DFT results

Within PBE+U, Mn2FeF9 in C2/c is found to have a ΔHf of -2.74 eV per atom.

Zr2Nb4TaMoGe4 in I4mm was studied in PBEsol, where its ΔHf equals -0.47 eV per atom.

MnRh2Se4 in C2/m was studied in r2SCAN, where its ΔHf equals -0.61 eV per atom.

TaNi in Pm-3m was studied in PET-OMat-S (machine-learned potential), where its ΔHf equals -0.09 eV per atom.

In2AgSb in P4/mmm was studied in MS0, where its ΔHf equals 0.10 eV per atom.

PdTi2Te4 in C2/m was studied in PET-OMat-S (machine-learned potential), where its ΔHf equals -0.64 eV per atom.

CsCd4Bi3 in P4/mmm was studied in HSE06 (remark: doubtful: it includes the strain energy of another functional's geometry), where its ΔHf equals -0.19 eV per atom.

Within HSE06, RbKTe5 in Cm (remark: doubtful: it includes the strain energy of another functional's geometry) is found to have a ΔHf of -0.57 eV per atom.

CrPt6Sb in P4/mmm was studied in PBEsol, where its ΔHf equals -0.19 eV per atom.

Hf2SnGeO8 in Pmmm was studied in r2SCAN, where its ΔHf equals -2.83 eV per atom.

Fe4CoSn2 in R-3m was studied in BEEF-vdW (remark: doubtful: it includes the strain energy of another functional's geometry), where its ΔHf equals 0.09 eV per atom.

Within r²SCAN+rVV10, In6GaAs7 in R3 is found to have a ΔHf of -0.37 eV per atom.

Within GAM, CsMnBr3 in Pm-3m (remark: doubtful: it includes the strain energy of another functional's geometry) is found to have a ΔHf of -1.39 eV per atom.

Y4AgAl3 in Pmm2 was studied in BEEF-vdW, where its ΔHf equals -0.37 eV per atom.

Within r2SCAN, TaCuTe2 in P21/m is found to have a ΔHf of -0.29 eV per atom.

Within MACE-MPA-0 (machine-learned potential), EuNi4Sb2 in R-3m is found to have a ΔHf of -0.34 eV per atom.

Within MACE-MPA-0 (machine-learned potential), Sr4As2ClBr in P-1 (P-1 order) is found to have a ΔHf of -1.69 eV per atom.

BaCaBiBr in R-3m was studied in r2SCAN, where its ΔHf equals -1.71 eV per atom.

TaMo2 in Fd-3m was studied in PBEsol, where its ΔHf equals 0.05 eV per atom.

Within r²SCAN+D3(BJ), PdTeSe in P-3m1 is found to have a ΔHf of -0.31 eV per atom.

Au3Ga3S3Te2Se in Cm was studied in r2SCAN, where its ΔHf equals -0.22 eV per atom.

Within HSE06, Cs2LiTiCl6 in P-3m1 is found to have a ΔHf of -2.07 eV per atom.

Within PBEsol, TaTiCo4Mo2 in P-4m2 is found to have a ΔHf of 0.04 eV per atom.

Within LDA, CaCd2S3 in C2/m (remark: doubtful: it includes the strain energy of another functional's geometry) is found to have a ΔHf of -1.18 eV per atom.